Computed values

trigonal CsNaThF6 in P-3 by TASK → calculated excess of the least direct gap over the band gap in TASK 0.05 eV
SrZrN2 in R-3m by TASK → calculated excess of the least direct gap over the band gap in TASK 0.52 eV
MgCN2 in R-3m by TASK → calculated excess of the least direct gap over the band gap in TASK 1.12 eV
trigonal Ba3In2UO9 in P-3m1 by TASK → calculated excess of the least direct gap over the band gap in TASK 0.03 eV